Within DFT-r2SCAN, bismuth on the tin site (next to 4 Ge) in Ge1 Si1 Sn2 in P3m1, no. 156 (1 out of 16) is found to have an a of 4.299 Å, a c-axis lattice parameter of 14.16 Å, a mean distance between the dopant and its 4 nearest neighbours of 2.769 Å and a volume change per atom of 1.234 %.

Within DFT (LDA), an isolated sheet of S1 Se1 W1 in Cm, no. 8 (3-layer slab) (remark: doubtful) is found to have an ionization energy of 5.2 eV.